{"compound": "stannite Cu2ZnGeSe4", "method": "GGA-PBE", "remark": "doubtful: it includes the strain energy of another functional's geometry", "ΔE_f [eV per atom]": -0.35}
{"compound": "Fe3NiB4", "space_group": "Imm2", "method": "GGA-PBE", "remark": "doubtful: it includes the strain energy of another functional's geometry", "ΔE_f [eV per atom]": -0.36}
{"compound": "CuFeV2O7", "space_group": "C2", "method": "GGA-PBE", "remark": "doubtful: it includes the strain energy of another functional's geometry", "ΔE_f [eV per atom]": -1.81}
{"compound": "MoAl", "space_group": "R-3m", "method": "MACE-MPA-0 (machine-learned potential)", "ΔE_f [eV per atom]": -0.01}